Simulation summary

Li2RaSe4Sn (100) surface in #121, 7.1 Å thick film by HSE => calculated bandgap energy 3.01 eV
CuSrZn3 (100) surface in #63, 6.0 Å thick film by HSEsol => calculated bandgap energy 0.00 eV